Calculated properties

[r2SCAN meta-GGA] SnGe4Se3Te2 (space group I4mm): volume = 25.9 Å³ per atom
[GW (G0W0@HSE06)] CdIn2GeP4 (space group I-42m, tetragonal): calculated smallest direct gap = 1.708 eV